At the r2SCAN + spin-orbit coupling level, holes in Ba2PtHfO6 (Fm-3m) shows a Seebeck coefficient (1e+18 cm⁻³ doping, 600 K) of 782 uV/K, a Seebeck coefficient (1e+19 cm⁻³ doping, 600 K) of 584 uV/K, a Seebeck coefficient (1e+20 cm⁻³ doping, 600 K) of 386 uV/K and a Seebeck coefficient (1e+21 cm⁻³ doping, 600 K) of 192 uV/K.
At the r2SCAN + spin-orbit coupling level, electrons in BiGa2S4 (P4/nnc) shows a Seebeck coefficient (1e+18 cm⁻³ doping, 600 K) of -700 uV/K, a Seebeck coefficient (1e+19 cm⁻³ doping, 600 K) of -502 uV/K, a Seebeck coefficient (1e+20 cm⁻³ doping, 600 K) of -302 uV/K and a Seebeck coefficient (1e+21 cm⁻³ doping, 600 K) of -92 uV/K.
At the HSE06 + spin-orbit coupling level, holes in scandium selenite (Sc2(SeO3)3) (P63/m) (remark: The holes are so heavy that they may hop rather than move in bands, which the calculation assumes) shows a Seebeck coefficient (1e+18 cm⁻³ doping, 600 K) of 806 uV/K, a Seebeck coefficient (1e+19 cm⁻³ doping, 600 K) of 607 uV/K, a Seebeck coefficient (1e+20 cm⁻³ doping, 600 K) of 409 uV/K and a Seebeck coefficient (1e+21 cm⁻³ doping, 600 K) of 207 uV/K.
At the r2SCAN + spin-orbit coupling level, conduction electrons in AgCuCdGeSe4 (I-4) (remark: The undoped crystal's own electrons and holes change the coefficient by 10 μV/K or more up to 10¹⁸ per cm³ at 600 K and up to 10¹⁹ at 900 K, and the second set's often at heavier doping and lower temperature too. Those values hang on the gap, and on giving electrons and holes the same relaxation time. r2SCAN usually makes a gap too narrow. HSE06 gives these bands a gap of 0.76 eV) shows a Seebeck coefficient (1e+18 cm⁻³ doping, 600 K) of -115 uV/K and a Seebeck coefficient (1e+19 cm⁻³ doping, 600 K) of -99 uV/K.
At the r2SCAN + spin-orbit coupling level, holes in HfSnO3 (R-3) shows a Seebeck coefficient (1e+18 cm⁻³ doping, 600 K) of 512 uV/K, a Seebeck coefficient (1e+19 cm⁻³ doping, 600 K) of 316 uV/K, a Seebeck coefficient (1e+20 cm⁻³ doping, 600 K) of 139 uV/K and a Seebeck coefficient (1e+21 cm⁻³ doping, 600 K) of 37 uV/K.
According to HSE06 + spin-orbit coupling, conduction electrons in scheelite-type sodium pertechnetate (I41/a) has a Seebeck coefficient (1e+18 cm⁻³ doping, 600 K) of -707 uV/K, a Seebeck coefficient (1e+19 cm⁻³ doping, 600 K) of -509 uV/K, a Seebeck coefficient (1e+20 cm⁻³ doping, 600 K) of -313 uV/K and a Seebeck coefficient (1e+21 cm⁻³ doping, 600 K) of -131 uV/K.
At the r2SCAN + spin-orbit coupling level, holes in Sb2OTe2 (C2/m) (remark: The undoped crystal's own electrons and holes change the coefficient by 10 μV/K or more up to 10¹⁹ per cm³ at 300 K, up to 10²⁰ at 600 K and up to 10²⁰ at 900 K, and the second set's often at heavier doping and lower temperature too. Those values, of which some even have their sign reversed, hang on the gap, and on giving electrons and holes the same relaxation time. r2SCAN usually makes a gap too narrow. HSE06 gives these bands a gap of 0.35 eV) shows a Seebeck coefficient (1e+18 cm⁻³ doping, 600 K) of -96 uV/K, a Seebeck coefficient (1e+19 cm⁻³ doping, 600 K) of -52 uV/K, a Seebeck coefficient (1e+20 cm⁻³ doping, 600 K) of 189 uV/K and a Seebeck coefficient (1e+21 cm⁻³ doping, 600 K) of 80 uV/K.
At the r2SCAN + spin-orbit coupling level, holes in Cs2U2O7 (C2/m) (remark: The undoped crystal's own electrons and holes change the coefficient by 10 μV/K or more up to 10¹⁸ per cm³ at 900 K, and the second set's often at heavier doping and lower temperature too. Those values hang on the gap, and on giving electrons and holes the same relaxation time. r2SCAN usually makes a gap too narrow. HSE06 gives these bands a gap of 2.96 eV) shows a Seebeck coefficient (1e+18 cm⁻³ doping, 600 K) of 692 uV/K, a Seebeck coefficient (1e+19 cm⁻³ doping, 600 K) of 494 uV/K, a Seebeck coefficient (1e+20 cm⁻³ doping, 600 K) of 297 uV/K and a Seebeck coefficient (1e+21 cm⁻³ doping, 600 K) of 110 uV/K.
According to r2SCAN + spin-orbit coupling, holes in ZnPdPt2O6 (Cmmm) (remark: The undoped crystal's own electrons and holes change the coefficient by 10 μV/K or more up to 10¹⁹ per cm³ at 900 K, and the second set's often at heavier doping and lower temperature too. Those values hang on the gap, and on giving electrons and holes the same relaxation time. r2SCAN usually makes a gap too narrow. HSE06 gives these bands a gap of 2.18 eV) has a Seebeck coefficient (1e+18 cm⁻³ doping, 600 K) of 727 uV/K, a Seebeck coefficient (1e+19 cm⁻³ doping, 600 K) of 530 uV/K, a Seebeck coefficient (1e+20 cm⁻³ doping, 600 K) of 332 uV/K and a Seebeck coefficient (1e+21 cm⁻³ doping, 600 K) of 132 uV/K.
According to HSE06 + spin-orbit coupling, conduction electrons in selenium (Se) (C2221) has a Seebeck coefficient (1e+18 cm⁻³ doping, 600 K) of -695 uV/K, a Seebeck coefficient (1e+19 cm⁻³ doping, 600 K) of -497 uV/K, a Seebeck coefficient (1e+20 cm⁻³ doping, 600 K) of -307 uV/K and a Seebeck coefficient (1e+21 cm⁻³ doping, 600 K) of -146 uV/K.
At the HSE06 + spin-orbit coupling level, conduction electrons in BaBiSe2F (P4/nmm) shows a Seebeck coefficient (1e+18 cm⁻³ doping, 600 K) of -428 uV/K, a Seebeck coefficient (1e+19 cm⁻³ doping, 600 K) of -325 uV/K, a Seebeck coefficient (1e+20 cm⁻³ doping, 600 K) of -134 uV/K and a Seebeck coefficient (1e+21 cm⁻³ doping, 600 K) of -42 uV/K.
At the r2SCAN + spin-orbit coupling level, conduction electrons in Sr2Ca2P2O (I4/mmm) shows a Seebeck coefficient (1e+18 cm⁻³ doping, 600 K) of -455 uV/K, a Seebeck coefficient (1e+19 cm⁻³ doping, 600 K) of -261 uV/K and a Seebeck coefficient (1e+20 cm⁻³ doping, 600 K) of -101 uV/K.